First-principles data

| Compound | Symmetry | Theory | Mean linear thermal expansion at 300 K by PBEsol [10⁻⁶/K] | Mean linear thermal expansion from 300 to 1000 K by PBEsol [10⁻⁶/K] | Mean Grüneisen parameter at 300 K by PBEsol | Thermal pressure coefficient at 300 K by PBEsol [MPa/K] | lab value |
|---|---|---|---|---|---|---|---|
| Ta₂Co₆B | Fm-3m | PBEsol, quasi-harmonic to first order | 7.4 | 8.1 | 1.81 | 6.04 | - |
| Sc₇Ge₂Te₂ | Imm2 | PBEsol, quasi-harmonic to first order | 12.5 | 13.2 | 1.58 | 2.93 | - |
| Ti₄N₃ | Pm-3m | PBEsol, quasi-harmonic to first order | 6.8 | 8.3 | 1.64 | 5.12 | - |
| fergusonite lanthanum niobate | C2/c | PBEsol, quasi-harmonic to first order | 12.5 | 13.5 | 1.84 | 4.38 | linear thermal expansion coefficient = 17.3 10⁻⁶/K (fergusonite, 298 to 773 K, undoped, from unit cell expansion, HT-XRD) |
| LaNi₂P₂ | I4/mmm | PBEsol, quasi-harmonic to first order | 14.9 | 15.9 | 2.232 | 5.72 | - |
| calcium ferrite-type MgAl2O4 | Pnma | PBEsol, quasi-harmonic to first order | 9.3 | 11.47 | 1.66 | 5.49 | MgAl2O4 (spinel, Fd-3m): linear thermal expansion coefficient = 7.6 10⁻⁶/K, Grüneisen parameter = 1.4 |